| Crystal | Space group | System | Method | Remark | ω_max(Γ) [1/cm] |
|---|---|---|---|---|---|
| WHfSe3Te | P3m1, no. 156 | fixed WTiSe3Te cell | r²SCAN+rVV10 | without LO-TO splitting | 297 |